r2SCAN+rVV10 gives Li2BaTe2 (space group Pnma) a magnetic moment of 0.0 μB per atom. r²SCAN gives Ag2HfSiO5 (space group P4/nmm) a magnetic moment of 0.0 μB per atom. r²SCAN predicts that Sr2TeO5 (space group I4/mcm) has a magnetic moment of 0.0 μB per atom. r2SCANh gives Ho2CrO5 (space group Pnma) (remark: 4f moments left out) a magnetic moment of 0.0 μB per atom. r²SCAN gives MgB₄ (space group No. 62) a magnetic moment of 0.0 μB per atom. HSEsol predicts that BaSb₂Te₄ (space group No. 14) has a magnetic moment of 0.0 μB per atom. r²SCAN predicts that Li₂YbMgS₃ (space group No. 62) has a magnetic moment of 0.0 μB per atom. r²SCAN gives BeS (space group P63mc) a magnetic moment of 0.0 μB per atom. r²SCAN predicts that Na₂NiCoO₄ (space group No. 74) (remark: the magnetic order is undecided) has a magnetic moment of 0.1 μB per atom. r²SCAN gives Zn₃In₂O₄ (space group No. 119) a magnetic moment of 0.0 μB per atom. r2SCAN+rVV10 predicts that AgSbTe₃ (space group No. 160) has a magnetic moment of 0.0 μB per atom. r2SCAN+rVV10 predicts that PtTiTe₂ (space group No. 156) has a magnetic moment of 0.0 μB per atom. LDA predicts that VPdAu (space group No. 44) has a magnetic moment of 0.0 μB per atom. r²SCAN predicts that LiMnSe₂ (space group No. 227) has a magnetic moment of 1.0 μB per atom. r²SCAN gives BaSrCu₂S₃ (space group No. 19) a magnetic moment of 0.0 μB per atom. r2SCAN+rVV10 gives RuNbO₅ (space group No. 9) a magnetic moment of 0.0 μB per atom. r2SCAN+rVV10 predicts that B₆C₁₂N₇ (space group No. 167) has a magnetic moment of 0.0 μB per atom. r²SCAN gives ScAu₂Al (space group No. 194) a magnetic moment of 0.0 μB per atom. r²SCAN predicts that Ag₂CdSnSe₄ (space group No. 111) has a magnetic moment of 0.0 μB per atom. r²SCAN predicts that Zr3Nb4N8 (space group R3m) has a magnetic moment of 0.0 μB per atom. r2SCAN+rVV10 gives Fr₃RbPt₂BiSb₃ (space group No. 6) a magnetic moment of 0.0 μB per atom. r²SCAN predicts that Ta₃Fe₂Si (space group No. 10) has a magnetic moment of 0.0 μB per atom. r²SCAN predicts that SrCuRuO₅ (space group No. 15) has a magnetic moment of 0.0 μB per atom. r²SCAN predicts that ThTi₆N₂ (space group No. 12) (remark: the magnetic order is undecided) has a magnetic moment of 0.1 μB per atom. r²SCAN gives Sc₂GaO₄ (space group No. 7) a magnetic moment of 0.0 μB per atom. r²SCAN gives GeMo₂N₄ (space group No. 38) a magnetic moment of 0.0 μB per atom. r2SCAN+rVV10 predicts that Fe₃Co₂Ni (space group No. 164) has a magnetic moment of 2.3 μB per atom. r²SCAN gives ZnInGeN₃ (space group No. 169) a magnetic moment of 0.0 μB per atom. r2SCAN+rVV10 gives NbNi₃P₃ (space group No. 38) a magnetic moment of 0.0 μB per atom. r²SCAN predicts that HfMoFeCo₃Al₂ (space group No. 25) has a magnetic moment of 0.0 μB per atom. r²SCAN gives Ba₂Al₂Te₅ (space group No. 41) a magnetic moment of 0.0 μB per atom. r²SCAN predicts that Pm₃Sc₃Tl₂C₂ (space group No. 166) (remark: 4f moments left out) has a magnetic moment of 0.0 μB per atom.